r²SCAN+rVV10 predicts that monoclinic RbLiPbSe₂ [No. 12] has an ionisation energy of the monolayer of 4.55 eV, a depth of the monolayer conduction band minimum below the vacuum level of 2.35 eV, an overall nucleus-to-nucleus thickness of the 2D sheet of 6.04 angstrom, an interlayer d-spacing of the bulk of 7.62 angstrom and a minimum interatomic separation between neighbouring layers of 3.46 angstrom.
r²SCAN+rVV10 gives monoclinic PuS₂Br₂ [No. 12] an ionisation energy of the monolayer of 6.53 eV, a depth of the monolayer conduction band minimum below the vacuum level of 5.79 eV, a M_tot (monolayer) of 4 μB per formula unit, an overall nucleus-to-nucleus thickness of the 2D sheet of 4.04 angstrom, an interlayer d-spacing of the bulk of 6.48 angstrom and a minimum interatomic separation between neighbouring layers of 3.60 angstrom.
r²SCAN+rVV10 predicts that monoclinic SnTeS₄ [No. 10] has an ionisation energy of the monolayer of 6.12 eV, a depth of the monolayer conduction band minimum below the vacuum level of 5.11 eV, an overall nucleus-to-nucleus thickness of the 2D sheet of 3.05 angstrom, an interlayer d-spacing of the bulk of 5.96 angstrom and a minimum interatomic separation between neighbouring layers of 3.61 angstrom.
r²SCAN+rVV10 gives monoclinic SnTeSe₄ [No. 10] an ionisation energy of the monolayer of 5.71 eV, a depth of the monolayer conduction band minimum below the vacuum level of 5.15 eV, an overall nucleus-to-nucleus thickness of the 2D sheet of 3.28 angstrom, an interlayer d-spacing of the bulk of 6.28 angstrom and a minimum interatomic separation between neighbouring layers of 3.68 angstrom.